{"compound": "the aqueous cleavage of the B-N bond of B(OH)2-NHBH2 (a cluster model of boron nitride) by water", "system": "3 further explicit waters, in pure water, associative path", "method": "DLPNO-CCSD(T)/CBS//B3LYP-D4 plus ωB97M-V/SMD solvation", "remark": "this method missed its lab check", "ΔG(separated reactants → reactant complex) at 25 °C [kJ mol⁻¹]": 15.8, "free energy at 25 °C of the second activated complex (3 hydrogen transfers) relative to the sum of the individual reactant free energies [kJ mol⁻¹]": 108.4, "ΔG(separated reactants → adduct Int2) at 25 °C [kJ mol⁻¹]": 67.9, "Gibbs free energy of the product complex relative to the separated reactants at 25 °C [kJ mol⁻¹]": -13.7}
{"compound": "the aqueous cleavage of the Si-C bond of SiF3-CH2SiH3 (a cluster model of SiC or SiCO) by water (helped by NH3)", "system": "3 further explicit waters, etchant at 1 mol/L, associative path", "method": "PBE0-D3(BJ)/SMD//B3LYP-D4", "remark": "this method missed its lab check", "ΔG(separated reactants → reactant complex) at 25 °C [kJ mol⁻¹]": 31.3, "free energy of TS1 (Si–O formation with H transfer) relative to the isolated reactants at 25 °C [kJ mol⁻¹]": 33.4, "Gibbs free energy of the intermediate (adduct) relative to the separated reactants at 25 °C [kJ mol⁻¹]": -14.3, "G(TS2) − G(separated reactants), Si–O forming, Si–C breaking, H transfer, 25 °C [kJ mol⁻¹]": 116.2, "Gibbs free energy of the product complex relative to the separated reactants at 25 °C [kJ mol⁻¹]": -105.3}
{"compound": "Si–Si bond breaking by F⁻ attack on Si(OH)3-SiH2F in water (cluster model for Si)", "system": "explicit solvation by 3 further H2O, 1 mol dm⁻³ etchant, by an associative mechanism", "method": "ωB97M-V/C-PCM//B3LYP-D4", "remark": "this method missed its lab check", "ΔG(separated reactants → reactant complex) at 25 °C [kJ mol⁻¹]": 4.5, "free energy of the Si–F bond-forming transition state TS1 relative to the isolated reactants at 25 °C [kJ mol⁻¹]": 25.0, "Gibbs free energy of the intermediate (adduct) relative to the separated reactants at 25 °C [kJ mol⁻¹]": 8.9, "ΔG‡ measured from the separated reactants at 25 °C (TS2: Si–Si scission and H transfer) [kJ mol⁻¹]": 37.5, "Gibbs free energy of the product complex relative to the separated reactants at 25 °C [kJ mol⁻¹]": -99.9}
{"compound": "the aqueous cleavage of the Si-N bond of Si(OH)2F-NHSiH3 (a cluster model of silicon nitride) by water (helped by H3PO4)", "system": "3 further explicit waters, etchant at 1 mol/L, associative path", "method": "ωB97M-V/SMD//B3LYP-D4", "remark": "this method missed its lab check", "ΔG(separated reactants → reactant complex) at 25 °C [kJ mol⁻¹]": 14.4}
{"compound": "cleavage of the Ge–Si bond by HF in water for the Ge(SiH3)(OH)F-SiH3 cluster model of SiGe", "system": "explicit solvation by 3 further H2O, 1 mol dm⁻³ etchant, by an associative mechanism", "method": "ωB97M-V/SMD//B3LYP-D4", "remark": "this method missed its lab check", "ΔG(separated reactants → reactant complex) at 25 °C [kJ mol⁻¹]": 20.8, "G(first intermediate, adduct) − G(separated reactants) at 25 °C [kJ mol⁻¹]": 27.7, "relative free energy of TS2 at 25 °C (Ge-Si cleavage, separated reactants taken as zero) [kJ mol⁻¹]": 158.1, "Gibbs free energy of the second intermediate (bond cleaved, new group on the central atom) relative to the separated reactants at 25 °C [kJ mol⁻¹]": 148.4, "G_rel of the 3rd TS (2 H transfers, T = 25 °C, separated reactants as reference) [kJ mol⁻¹]": 154.5, "Gibbs free energy of the product complex relative to the separated reactants at 25 °C [kJ mol⁻¹]": -16.8}
{"compound": "the aqueous cleavage of the Si-B bond of SiH2(OH)-BH3⁻ (a cluster model of boron-doped silicon) by HF with H3O⁺", "system": "3 further explicit waters, etchant at 1 mol/L, its parts already together, direct path with no adduct", "method": "DLPNO-CCSD(T)/CBS//B3LYP-D4 plus ωB97M-V/SMD solvation", "remark": "this method missed its lab check", "ΔG(separated reactants → reactant complex) at 25 °C [kJ mol⁻¹]": 5.0, "Gibbs free energy of the first transition state (H transfer) relative to the separated reactants at 25 °C [kJ mol⁻¹]": 65.1, "ΔG(INT) vs. separated reactants (bond intact, 25 °C) [kJ mol⁻¹]": -14.2, "Gibbs energy of the second transition state relative to the separated reactants (Si-F forms, Si-B breaks and 2 H transfers, 25 °C) [kJ/mol]": -8.1, "Gibbs free energy of the product complex relative to the separated reactants at 25 °C [kJ mol⁻¹]": -105.7}
{"compound": "OH⁻-mediated Ge–O bond scission in the GeO2 model cluster Ge(OH)3-OGe(OH)3 in water", "system": "explicit solvation by 6 further H2O, 1 mol dm⁻³ etchant, by an associative mechanism", "method": "PBE0-D3(BJ)/SMD//B3LYP-D4", "remark": "this method missed its lab check", "ΔG(separated reactants → reactant complex) at 25 °C [kJ mol⁻¹]": -27.1, "free energy of TS1 (Ge–O formation with H transfer) relative to the isolated reactants at 25 °C [kJ mol⁻¹]": -15.6, "Gibbs free energy of the intermediate (adduct) relative to the separated reactants at 25 °C [kJ mol⁻¹]": -26.0, "relative free energy of TS2 at 25 °C (Ge-O cleavage, separated reactants taken as zero) [kJ mol⁻¹]": -9.6, "Gibbs free energy of the product complex relative to the separated reactants at 25 °C [kJ mol⁻¹]": -29.6}
{"compound": "H3PO4-assisted hydrolysis of the Si–O bond in the SiGe cluster model SiH(GeH3)2-OH in aqueous solution", "system": "explicit solvation by 3 further H2O, 1 mol dm⁻³ etchant, by an associative mechanism", "method": "PBE0-D3(BJ)/SMD//B3LYP-D4", "remark": "this method missed its lab check", "ΔG(separated reactants → reactant complex) at 25 °C [kJ mol⁻¹]": 14.1, "ΔG‡(TS1) relative to separated reactants (Si–O formation + 2 H transfers, 25 °C) [kJ mol⁻¹]": 64.2, "Gibbs free energy of the intermediate (adduct) relative to the separated reactants at 25 °C [kJ mol⁻¹]": 69.2, "Gibbs free energy of the product complex relative to the separated reactants at 25 °C [kJ mol⁻¹]": 16.3}
{"compound": "aqueous-phase Si-O bond breaking of the silylated oxide or low-k film cluster model SiH(CH3)2-OSiH3 by HF and H3O⁺ together", "system": "reactants plus 3 explicit H2O, preformed etchant complex conc. 1 M, direct non-adduct route", "method": "ωB97M-V/SMD//B3LYP-D4", "remark": "this method missed its lab check", "ΔG(separated reactants → reactant complex) at 25 °C [kJ mol⁻¹]": 30.4, "transition-state free energy at 25 °C for silicon–fluorine bond formation, silicon–oxygen bond cleavage and 2 hydrogen transfers, referenced to infinitely separated reactants [kJ mol⁻¹]": 70.7, "Gibbs free energy of the product complex relative to the separated reactants at 25 °C [kJ mol⁻¹]": 12.2}
{"compound": "bond-cleaving attack of HF, accompanied by H3PO4, on the Si–N bond of the Si3N4 cluster model SiH(OH)2-NHSiH3 in water", "system": "3 extra explicit H2O, [preassociated etchant] = 1 M, associative mechanism", "method": "r²SCAN-D4/SMD//B3LYP-D4", "remark": "this method missed its lab check", "ΔG(separated reactants → reactant complex) at 25 °C [kJ mol⁻¹]": 10.0, "ΔG‡(TS1) relative to separated reactants (Si–F formation + 2 H transfers, 25 °C) [kJ mol⁻¹]": 30.9, "Gibbs free energy of the intermediate (adduct) relative to the separated reactants at 25 °C [kJ mol⁻¹]": -20.8, "Gibbs free energy of the product complex relative to the separated reactants at 25 °C [kJ mol⁻¹]": -56.3}
{"compound": "cleavage of the Si–O bond in the Zr silicate model cluster SiF3-OZr(OH)3 by aqueous HF in the presence of H3O⁺", "system": "3 extra explicit H2O, [preassociated etchant] = 1 M, associative mechanism", "method": "LC-ωPBE-D3(BJ)/SMD//B3LYP-D4", "remark": "this method missed its lab check; includes the metal's uptake of water; the metal may hold too few waters; forms with a further bridge, which can be much lower, were left out", "ΔG(separated reactants → reactant complex) at 25 °C [kJ mol⁻¹]": -61.6, "free energy of TS1 (Si–F formation with H transfer) relative to the isolated reactants at 25 °C [kJ mol⁻¹]": -47.7, "G(first intermediate, adduct) − G(separated reactants) at 25 °C [kJ mol⁻¹]": -79.1, "G(TS2) − G(separated reactants) for H transfer at 25 °C [kJ mol⁻¹]": -49.7, "ΔG(separated reactants → adduct Int2) at 25 °C [kJ mol⁻¹]": -60.8, "G(TS3, Si-O forming) − G(separated reactants) at 25 °C [kJ mol⁻¹]": -48.2}
{"compound": "aqueous cleavage of the Si-C bond of Si(OH)2-CH2 in the ring Si(OH)2CH2(SiH2CH2) (a cluster model of SiC or SiCO) by acid hydrolysis with H3O⁺", "system": "reactants plus 3 explicit H2O, etchant conc. 1 M, direct non-adduct route", "method": "LC-ωPBE-D3(BJ)/SMD//B3LYP-D4", "remark": "this method missed its lab check; probably too high, as the hydronium must stay beside the bond", "ΔG(separated reactants → reactant complex) at 25 °C [kJ mol⁻¹]": 36.5, "G_rel(TS) referenced to separated reactants, Si-O bond making, Si-C bond breaking plus H transfer, 25 °C [kJ mol⁻¹]": 117.2, "Gibbs free energy of the product complex relative to the separated reactants at 25 °C [kJ mol⁻¹]": -127.8}
{"compound": "aqueous cleavage of the Si-Ge bond of Si(OH)2-Ge on an edge of a ten-atom cage cut from silicon and capped with H, as on a (100) face, with Si elsewhere (a cluster model of SiGe) by F⁻", "system": "explicit solvation by 3 further H2O, 1 mol dm⁻³ etchant, by an associative mechanism", "method": "LC-ωPBE-D3(BJ)/SMD//B3LYP-D4", "remark": "this method missed its lab check", "ΔG(separated reactants → reactant complex) at 25 °C [kJ mol⁻¹]": 13.7, "free energy of the Si–F bond-forming transition state TS1 relative to the isolated reactants at 25 °C [kJ mol⁻¹]": 48.7, "G(first intermediate, adduct) − G(separated reactants) at 25 °C [kJ mol⁻¹]": 37.9, "relative free energy of TS2 at 25 °C (Si-Ge cleavage, separated reactants taken as zero) [kJ mol⁻¹]": 39.6, "Gibbs free energy of the second intermediate (bond cleaved, new group on the central atom) relative to the separated reactants at 25 °C [kJ mol⁻¹]": 23.8, "ΔG‡ for H transfer via TS3 measured from the separated reactants at 25 °C [kJ mol⁻¹]": 35.5}
{"compound": "HF2⁻-mediated Si–O bond scission in the SiO2 model cluster SiF3-OSiH3 in water", "system": "explicit solvation by 4 further H2O, 1 mol dm⁻³ etchant, by an associative mechanism", "method": "r²SCAN-D4/SMD//B3LYP-D4", "remark": "this method missed its lab check", "ΔG(separated reactants → reactant complex) at 25 °C [kJ mol⁻¹]": 16.2, "free energy of TS1 (Si–F formation with H transfer) relative to the isolated reactants at 25 °C [kJ mol⁻¹]": 23.7, "G(first intermediate, adduct) − G(separated reactants) at 25 °C [kJ mol⁻¹]": -25.3, "Gibbs free energy of TS2 (Si–F bond formation and 3 H transfers) relative to the separated reactants at 25 °C [kJ mol⁻¹]": -4.6, "ΔG(separated reactants → adduct Int2) at 25 °C [kJ mol⁻¹]": -50.5, "ΔG‡ for Si-O bond cleavage via TS3 measured from the separated reactants at 25 °C [kJ mol⁻¹]": -23.4}
{"compound": "aqueous cleavage of the Ge-H bond of GeH3-H by F⁻ with NH4⁺", "system": "reactants plus 3 explicit H2O, preformed etchant complex conc. 1 M, direct non-adduct route", "method": "LC-ωPBE-D3(BJ)/SMD//B3LYP-D4", "remark": "this method missed its lab check", "ΔG(separated reactants → reactant complex) at 25 °C [kJ mol⁻¹]": 28.2, "ΔG‡ vs. separated reactants (Ge–F formation, Ge–H cleavage, H transfer, 25 °C) [kJ mol⁻¹]": 155.0, "Gibbs free energy of the product complex relative to the separated reactants at 25 °C [kJ mol⁻¹]": 49.0}
{"compound": "H2PO4⁻-mediated Ta–O bond scission in the Ta2O5 model cluster TaO(OH)2-OTaO(OH)2 in water", "system": "extra explicit waters: 3, etchant: 1 M, path: new group binds to the metal first", "method": "ωB97M-V/C-PCM//B3LYP-D4", "remark": "this method missed its lab check; includes the metal's uptake of water; the metal may hold too few waters; forms with a further bridge, which can be much lower, were left out", "ΔG(separated reactants → reactant complex) at 25 °C [kJ mol⁻¹]": -125.3, "free energy of the Ta–O bond-forming transition state TS1 relative to the isolated reactants at 25 °C [kJ mol⁻¹]": -113.7, "G(first intermediate) − G(separated reactants) at 25 °C (intermediate with the bond intact and a new non-water group on the metal) [kJ mol⁻¹]": -167.7, "G(TS2) − G(separated reactants) for H transfer at 25 °C [kJ mol⁻¹]": -143.1, "second-intermediate free energy referenced to the free reactants (bond not yet broken, entering group other than water bonded to the metal, 25 °C) [kJ mol⁻¹]": -148.2, "ΔG‡ for Ta-O bond cleavage via TS3 measured from the separated reactants at 25 °C [kJ mol⁻¹]": -111.7}
{"compound": "the aqueous cleavage of the Si-O bond of Si(CH2OH)(OH)2-OSiH3 (a cluster model of a low-k film or a silane's monolayer) by H3PO4", "system": "3 further explicit waters, etchant at 1 mol/L, associative path", "method": "PBE0-D3(BJ)/SMD//B3LYP-D4", "remark": "this method missed its lab check", "ΔG(separated reactants → reactant complex) at 25 °C [kJ mol⁻¹]": 0.9, "G(first intermediate, adduct) − G(separated reactants) at 25 °C [kJ mol⁻¹]": 42.0, "G(TS2) − G(separated reactants) for H transfer at 25 °C [kJ mol⁻¹]": 58.2, "ΔG(separated reactants → adduct Int2) at 25 °C [kJ mol⁻¹]": 56.3, "ΔG‡ for Si-O bond cleavage via TS3 measured from the separated reactants at 25 °C [kJ mol⁻¹]": 59.7, "Gibbs free energy of the product complex relative to the separated reactants at 25 °C [kJ mol⁻¹]": 18.2}
{"compound": "aqueous oxidation of the Si-Si bond of SiH-Si at a corner of a ten-atom cage cut from silicon and capped with H, as on a (111) face (a cluster model of silicon) by H2SO5", "system": "concerted oxidation pathway, 3 extra explicit waters, 1 mol L⁻¹ pre-associated etchant", "method": "ωB97M-V/C-PCM//B3LYP-D4", "remark": "this method missed its lab check", "ΔG(separated reactants → reactant complex) at 25 °C [kJ mol⁻¹]": 38.2, "ΔGTS relative to separated reactants, 2 Si-O bond formations, Si-Si scission, O-O scission and transfer of 2 H, 25 °C [kJ mol⁻¹]": 160.7, "Gibbs free energy of the product complex relative to the separated reactants at 25 °C [kJ mol⁻¹]": -442.5}
{"compound": "the aqueous cleavage of the Ge-Si bond of Ge(SiH3)3-SiH3 (a cluster model of SiGe) by acid hydrolysis with H3O⁺", "system": "3 further explicit waters, etchant at 1 mol/L, dissociative path", "method": "LC-ωPBE-D3(BJ)/SMD//B3LYP-D4", "remark": "this method missed its lab check", "ΔG(separated reactants → reactant complex) at 25 °C [kJ mol⁻¹]": 31.5, "Gibbs energy of the first transition state relative to the separated reactants (Ge-Si breaks and 2 H transfers, 25 °C) [kJ/mol]": 216.8, "G_INT − ΣG(isolated reactants) at 25 °C for the bond-broken intermediate with the vacated site unoccupied [kJ mol⁻¹]": 174.2, "G_rel(TS2) at 25 °C (Ge–O bond making, isolated reactants = 0) [kJ mol⁻¹]": 199.7, "Gibbs free energy of the product complex relative to the separated reactants at 25 °C [kJ mol⁻¹]": 65.9}
{"compound": "the aqueous cleavage of the Ge-Si bond of Ge(SiH3)(OH)2-SiH3 (a cluster model of SiGe) by water", "system": "no further explicit waters, etchant at 1 mol/L, direct path with no adduct", "method": "ωB97M-V/C-PCM//B3LYP-D4", "remark": "this method missed its lab check", "ΔG(separated reactants → reactant complex) at 25 °C [kJ mol⁻¹]": 9.6, "Gibbs free energy of the transition state (Ge–O formation, Ge–Si cleavage and H transfer) relative to the separated reactants at 25 °C [kJ mol⁻¹]": 183.7, "Gibbs free energy of the product complex relative to the separated reactants at 25 °C [kJ mol⁻¹]": -17.0}
{"compound": "HF2⁻-mediated W–O bond scission in the WO3 model cluster WO2(OH)-OWO2OH in water", "system": "extra explicit waters: 4, etchant: 1 M, path: new group binds to the metal first", "method": "ωB97M-V/SMD//B3LYP-D4", "remark": "this method missed its lab check; includes the metal's uptake of water; the metal may hold too few waters; forms with a further bridge, which can be much lower, were left out", "ΔG(separated reactants → reactant complex) at 25 °C [kJ mol⁻¹]": -64.7, "free energy of TS1 (W–F formation with H transfer) relative to the isolated reactants at 25 °C [kJ mol⁻¹]": -47.6, "G(first intermediate) − G(separated reactants) at 25 °C (intermediate with the bond intact and a new non-water group on the metal) [kJ mol⁻¹]": -85.1, "G_rel(TS2) at 25 °C (W–F bond making, isolated reactants = 0) [kJ mol⁻¹]": -56.2, "second-intermediate free energy referenced to the free reactants (bond not yet broken, entering group other than water bonded to the metal, 25 °C) [kJ mol⁻¹]": -110.2, "ΔG‡ for H transfer via TS3 measured from the separated reactants at 25 °C [kJ mol⁻¹]": -53.3}
{"compound": "aqueous NH3-assisted hydrolysis of the Si-O bond of Si(OH)2-O in the ring Si(OH)2O(SiH2O)4 (a cluster model of SiO2)", "system": "explicit solvation by 3 further H2O, 1 mol dm⁻³ etchant, by an associative mechanism", "method": "PBE0-D3(BJ)/SMD//B3LYP-D4", "remark": "this method missed its lab check", "ΔG(separated reactants → reactant complex) at 25 °C [kJ mol⁻¹]": -4.1, "free energy of TS1 (Si–O formation with H transfer) relative to the isolated reactants at 25 °C [kJ mol⁻¹]": 43.0, "Gibbs free energy of the intermediate (adduct) relative to the separated reactants at 25 °C [kJ mol⁻¹]": 35.9, "relative free energy of TS2 at 25 °C (Si-O cleavage, separated reactants taken as zero) [kJ mol⁻¹]": 56.8, "Gibbs free energy of the product complex relative to the separated reactants at 25 °C [kJ mol⁻¹]": 7.1}
{"compound": "Si–Si bond oxidation by ClO⁻ in water at a Si(OH)2-Si edge site of the H-capped Si10 cage cluster modeling Si(100)", "system": "oxidation in a single elementary step, 1 molar etchant, 3 more waters included explicitly", "method": "r²SCAN-D4/SMD//B3LYP-D4", "remark": "this method missed its lab check", "ΔG(separated reactants → reactant complex) at 25 °C [kJ mol⁻¹]": 4.4, "Gibbs energy of the transition state relative to the separated reactants (2 Si-O bonds form, Si-Si breaks and O-Cl breaks, 25 °C) [kJ/mol]": 27.9, "Gibbs free energy of the product complex relative to the separated reactants at 25 °C [kJ mol⁻¹]": -479.6}
{"compound": "the aqueous cleavage of the Si-Si bond of Si(OH)3-SiH2CH3 (a cluster model of carbon-doped silicon) by HF", "system": "3 further explicit waters, etchant at 1 mol/L, associative path", "method": "ωB97M-V/SMD//B3LYP-D4", "remark": "this method missed its lab check", "ΔG(separated reactants → reactant complex) at 25 °C [kJ mol⁻¹]": 21.9, "free energy of the Si–F bond-forming transition state TS1 relative to the isolated reactants at 25 °C [kJ mol⁻¹]": 55.9, "Gibbs free energy of the intermediate (adduct) relative to the separated reactants at 25 °C [kJ mol⁻¹]": 53.0, "Gibbs free energy of TS2 (Si–Si cleavage with 3 H transfers) relative to the separated reactants at 25 °C [kJ mol⁻¹]": 102.5, "Gibbs free energy of the product complex relative to the separated reactants at 25 °C [kJ mol⁻¹]": -119.4}
{"compound": "aqueous Si-N scission of Si(NHSiH3)2(NH2)-NH2 (SiN cluster model) by 2 HF", "system": "3 extra explicit H2O, [preassociated etchant] = 1 M, associative mechanism", "method": "r²SCAN-D4/SMD//B3LYP-D4", "remark": "this method missed its lab check", "ΔG(separated reactants → reactant complex) at 25 °C [kJ mol⁻¹]": -14.7, "free energy of TS1 (Si–F formation with H transfer) relative to the isolated reactants at 25 °C [kJ mol⁻¹]": 3.4, "G(first intermediate, adduct) − G(separated reactants) at 25 °C [kJ mol⁻¹]": -49.9, "free energy at 25 °C of the second activated complex (2 hydrogen transfers) relative to the sum of the individual reactant free energies [kJ mol⁻¹]": -52.1, "ΔG(separated reactants → adduct Int2) at 25 °C [kJ mol⁻¹]": -79.5, "ΔG‡ for Si-N bond cleavage via TS3 measured from the separated reactants at 25 °C [kJ mol⁻¹]": -41.4}
{"compound": "breaking of the Si-N bond of Si(OSiH3)3-NHSiH3 by HF together with H3PO4 in water (silicon oxynitride cluster model)", "system": "3 extra explicit H2O, [preassociated etchant] = 1 M, associative mechanism", "method": "r²SCAN-D4/SMD//B3LYP-D4", "remark": "this method missed its lab check", "ΔG(separated reactants → reactant complex) at 25 °C [kJ mol⁻¹]": 22.7, "ΔG‡(TS1) relative to separated reactants (Si–F formation + 2 H transfers, 25 °C) [kJ mol⁻¹]": 50.8, "Gibbs free energy of the intermediate (adduct) relative to the separated reactants at 25 °C [kJ mol⁻¹]": 3.9, "relative free energy of TS2 at 25 °C (Si-N cleavage, separated reactants taken as zero) [kJ mol⁻¹]": 17.8, "Gibbs free energy of the product complex relative to the separated reactants at 25 °C [kJ mol⁻¹]": -28.9}
{"compound": "cleavage of the W–O bond by H3PO4 in water for the WO2(OH)-OWO2OH cluster model of WO3", "system": "extra explicit waters: 2, etchant: 1 M, path: new group binds to the metal first", "method": "r²SCAN-D4/SMD//B3LYP-D4", "remark": "this method missed its lab check; includes the metal's uptake of water; the metal may hold too few waters; forms with a further bridge, which can be much lower, were left out", "ΔG(separated reactants → reactant complex) at 25 °C [kJ mol⁻¹]": -35.4, "free energy of the W–O bond-forming transition state TS1 relative to the isolated reactants at 25 °C [kJ mol⁻¹]": -33.2, "Gibbs free energy of the intermediate (bond intact, new non-water ligand on the metal) relative to the separated reactants at 25 °C [kJ mol⁻¹]": -41.8, "relative free energy of TS2 at 25 °C (W-O cleavage, separated reactants taken as zero) [kJ mol⁻¹]": -9.3, "Gibbs free energy of the product complex relative to the separated reactants at 25 °C [kJ mol⁻¹]": -23.8}
{"compound": "aqueous acid attack by H3O⁺ on cluster-modeled Sc2O3 (Sc(OH)2(H2O)-OSc(OH)2(H2O)) with hydrolytic Sc-O bond rupture", "system": "explicit solvation by 3 extra waters, 1 molar etchant, hydrolytic mechanism", "method": "r²SCAN-D4/SMD//B3LYP-D4", "remark": "this method missed its lab check; includes the metal's uptake of water; the metal may hold too few waters; forms with a further bridge, which can be much lower, were left out", "ΔG(separated reactants → reactant complex) at 25 °C [kJ mol⁻¹]": -120.3, "transition-state Gibbs energy with respect to the separated reactants (Sc–O scission, 25 °C) [kJ mol⁻¹]": -77.6, "Gibbs free energy of the product complex relative to the separated reactants at 25 °C [kJ mol⁻¹]": -90.2}
{"compound": "oxidation of GeH3-H at the Ge-H bond by aqueous H2O2 in the presence of NH3", "system": "concerted oxidation pathway, 3 extra explicit waters, 1 mol L⁻¹ pre-associated etchant", "method": "LC-ωPBE-D3(BJ)/SMD//B3LYP-D4", "remark": "this method missed its lab check", "ΔG(separated reactants → reactant complex) at 25 °C [kJ mol⁻¹]": 23.5, "transition-state Gibbs free energy relative to separated reactants, Ge-O and H-O formation, Ge-H and O-O cleavage and H transfer at 25 °C [kJ mol⁻¹]": 186.3, "Gibbs free energy of the product complex relative to the separated reactants at 25 °C [kJ mol⁻¹]": -335.0}
{"compound": "ClO⁻-mediated Ge–Ge bond oxidation of the Ge model cluster Ge(GeH3)2(OH)–GeH3 in water", "system": "oxidation in a single elementary step, 1 molar etchant, 3 more waters included explicitly", "method": "ωB97M-V/SMD//B3LYP-D4", "remark": "this method missed its lab check", "ΔG(separated reactants → reactant complex) at 25 °C [kJ mol⁻¹]": 22.5, "Gibbs energy of the transition state relative to the separated reactants (2 Ge-O bonds form, Ge-Ge breaks and O-Cl breaks, 25 °C) [kJ/mol]": 90.0, "Gibbs free energy of the product complex relative to the separated reactants at 25 °C [kJ mol⁻¹]": -329.2}
{"compound": "aqueous oxidation of the Si-Si bond of SiF3-SiF3 (a cluster model of silicon) by peracetic acid", "system": "3 additional explicit water molecules, 1 M etchant, stepwise oxidation", "method": "LC-ωPBE-D3(BJ)/SMD//B3LYP-D4", "remark": "this method missed its lab check", "ΔG(separated reactants → reactant complex) at 25 °C [kJ mol⁻¹]": 5.7, "free energy of the Si–O bond-forming transition state TS1 relative to the isolated reactants at 25 °C [kJ mol⁻¹]": 6.4, "free energy of INT1 (bond still intact) relative to isolated reactants at 25 °C [kJ mol⁻¹]": -17.9, "G_rel(TS2) at 25 °C (Si–O bond making, isolated reactants = 0) [kJ mol⁻¹]": 5.4, "ΔG of INT2 relative to the separated reactants (bond intact, 25 °C) [kJ mol⁻¹]": -5.7, "Gibbs energy of the third intermediate relative to the separated reactants (with the bond whole, 25 °C) [kJ/mol]": -2.7}
{"compound": "the aqueous cleavage of the Hf-N bond of Hf(OH)3-NH2 (a cluster model of the oxidised surface of a nitride of Hf) by OH⁻", "system": "3 further explicit waters, etchant at 1 mol/L, hydrolysis", "method": "ωB97M-V/C-PCM//B3LYP-D4", "remark": "this method missed its lab check; includes the metal's uptake of water; the metal may hold too few waters", "ΔG(separated reactants → reactant complex) at 25 °C [kJ mol⁻¹]": -169.1, "transition-state Gibbs energy with respect to the separated reactants (Hf–N scission, 25 °C) [kJ mol⁻¹]": -118.8, "Gibbs free energy of the product complex relative to the separated reactants at 25 °C [kJ mol⁻¹]": -154.5}